formula; symmetry; theory; result
RbKCdBr4; P21/m; r²SCAN+rVV10; "Rb-site V_zz -1.60 ×10²¹ V/m²; asymmetry parameter η of the Rb EFG tensor 0.26; unsigned quadrupole coupling constant (QCC) of Rb 5.17 MHz; maximum rubidium nuclear quadrupole resonance (NQR) frequency 2.61 MHz; K-site V_zz -0.85 ×10²¹ V/m²; asymmetry parameter η of the K EFG tensor 0.87"
Cr2Pt6B; Fm-3m; DFT (r2SCAN); "Cr-site V_zz 0.00 ×10²¹ V/m²; B-site V_zz 0.00 ×10²¹ V/m²"
InSe; I4/mcm; r²SCAN+rVV10; "Se-site V_zz -16.9 ×10²¹ V/m²; asymmetry parameter η of the Se EFG tensor 0.42"
Mn3Co; Cmcm; DFT (r2SCAN); "Co-site V_zz -1.06 ×10²¹ V/m²; asymmetry parameter η of the Co EFG tensor 0.54; unsigned quadrupole coupling constant (QCC) of Co 10.8 MHz; maximum cobalt nuclear quadrupole resonance (NQR) frequency 2.24 MHz"
YMgAl; P-62m; DFT (r2SCAN); "Y-site V_zz -6.25 ×10²¹ V/m²; asymmetry parameter η of the Y EFG tensor 0.84; Mg-site V_zz 0.25 ×10²¹ V/m²; asymmetry parameter η of the Mg EFG tensor 0.30; unsigned quadrupole coupling constant (QCC) of Mg 1.22 MHz; maximum magnesium nuclear quadrupole resonance (NQR) frequency 0.361 MHz"
Cs3Sn2I4Br3; Imm2; r²SCAN+rVV10; "Sn-site V_zz -2.28 ×10²¹ V/m²; asymmetry parameter η of the Sn EFG tensor 0.97"
TlCuZrTe3; P2_1/m; r²SCAN+rVV10; "Tl-site V_zz 7.53 ×10²¹ V/m²; asymmetry parameter η of the Tl EFG tensor 0.14; Cu-site V_zz 1.85 ×10²¹ V/m²; asymmetry parameter η of the Cu EFG tensor 0.07; unsigned quadrupole coupling constant (QCC) of Cu 9.85 MHz; maximum copper nuclear quadrupole resonance (NQR) frequency 4.93 MHz"
FeSbO2; R-3m; r²SCAN+U; "Fe-site V_zz -3.66 ×10²¹ V/m²; asymmetry parameter η of the Fe EFG tensor 0.00; Sb-site V_zz 25.0 ×10²¹ V/m²; asymmetry parameter η of the Sb EFG tensor 0.00; unsigned quadrupole coupling constant (QCC) of Sb 329 MHz; maximum antimony nuclear quadrupole resonance (NQR) frequency 98.6 MHz"